DFT results

Calculations on intermetallic Sc6CoSn2 (P-62m) with r2SCAN meta-GGA yield a CIE 1976 lightness of 73, an a* (CIELAB colour) of 1, a b* value of 3 and a CIELAB chroma C* of 3.

Calculations on CoTaTe2 (cobalt tantalum telluride) (P2_1/c) with r²SCAN+rVV10 yield a small-sphere absorption in water over the 400–700 nm range of 11 μm²/μm³ and a small-sphere absorption in water over the 700–1350 nm range of 4.3 μm²/μm³.